Simulation summary

According to rev-vdW-DF2, the band of the Si-O stretch of O bonded to Hf and Si (mixed with the Hf-O stretch of O bonded to Hf and Si; one mode per cell) at the reacting site after the step O-H* + Hf(OiPr)4 → O-Hf(OiPr)3* + iPrOH on α-cristobalite SiO2(101) surface with 4.9 single silanol groups per nm² (supercell cross-section 1.6 nm²) (remark: the product may have lower forms) has a bond length averaged over the stretching bonds of 1.612 Å.